Mg6ZnIn [P4/mmm] was studied in r2SCAN, where its 3d-projected local density of states at the Fermi level per eV per zinc atom equals 0.006, its 5s-projected local density of states at the Fermi level per eV per indium atom equals 0.056 and its 5p-projected local density of states at the Fermi level per eV per indium atom equals 0.60.

Mn3AlB4 [Pmmm] was studied in r2SCAN, where its bulk modulus K equals 152 GPa.

Within r2SCAN, CaNi9Si3 [C2/m] is found to have an EFG V_zz (Ca) of -0.73 ×10²¹ V/m², a Ca-site field-gradient asymmetry parameter of 0.40, a Ca quadrupolar coupling constant C_Q (absolute value) of 0.721 MHz and a highest NQR transition frequency for Ca of 0.152 MHz.

Within r2SCAN+rVV10, C8H24Cl2N2Si4 [P2_1/c] is found to have an energy above hull (E_hull) of 29 meV atom⁻¹, an energy of cohesion of 4.14 eV per atom and a crystal density of 1.28 g cm⁻³.

Ag2MgAlS4 [I-4] was studied in r2SCAN, where its plasma frequency equals 1.15 eV, its Fermi velocity v_F (rms) equals 1.55 ×10⁵ m/s, its λ × ρ_0 equals 69.5 ×10⁻¹⁶ Ω m², its ħω_p,min equals 1.08 eV, its largest principal value of ω_p equals 1.18 eV and its electrical resistivity times electron mean free path (ρ·λ) for transport along the best axis equals 64.5 ×10⁻¹⁶ Ω m².

Within r2SCAN, Sr2Pt3AgIn4 [P-4m2] is found to have an average Bader volume of Sr of 19.9 Å^3, an average Bader volume of Pt of 29.9 Å^3, an average Bader volume of Ag of 23.2 Å^3 and an average Bader volume of In of 21.4 Å^3.

Within r2SCAN, La2FeCuN [P4/mmm] is found to have a plasma frequency of 3.12 eV, a Fermi velocity v_F (rms) of 3.22 ×10⁵ m/s, a λ × ρ_0 of 18.2 ×10⁻¹⁶ Ω m², a ħω_p,min of 3.11 eV, a largest principal value of ω_p of 3.13 eV and an electrical resistivity times electron mean free path (ρ·λ) for transport along the best axis of 17.2 ×10⁻¹⁶ Ω m².

MnTa3(PO4)6 [P1] was studied in r2SCAN+U, where its effective electron mass m*_e (∥ [011]) equals 3.1 m₀, its electron effective mass along a direction 11° from [01−1] equals 18 m₀ and its effective mass of electrons at an angle of 11° to the normal of the (100) plane equals 21 m₀.

Within r2SCAN, Sc6PtGa5 [Cmmm] is found to have a mean net atomic charge of Sc from Bader analysis of 1.46 e, a mean net atomic charge of Pt from Bader analysis of -2.18 e and a mean net atomic charge of Ga from Bader analysis of -1.31 e.

The 189Os Mössbauer effect in OsOCl2 [Immm] was studied in r2SCAN+rVV10, where its osmium isomer shift δ_IS (rel. to Ir-189 source) equals 0.82 mm/s.

Within r2SCAN, Ni2CoS4 [Imma] is found to have a L* (CIELAB colour) of 77, a colour parameter a* of -1, a CIE b* of 3 and a CIELAB chroma C* of 3.

Within r2SCAN, Li2PbCdO4 [I-42m] is found to have an EFG V_zz (Li) of 0.24 ×10²¹ V/m², a Li-site field-gradient asymmetry parameter of 0.00, a Li quadrupolar coupling constant C_Q (absolute value) of 0.230 MHz, a highest NQR transition frequency for Li of 0.115 MHz, an EFG V_zz (Pb) of 13.4 ×10²¹ V/m² and a Pb-site field-gradient asymmetry parameter of 0.00.